{"formula": "Br5 Cs1 Ni1 Rb1", "sg": "Imm2, orthorhombic", "case": "fixed CsRbNiCl5 cell", "xc": "PBEsol+DMFT", "theoretical band gap [eV]": 0.33}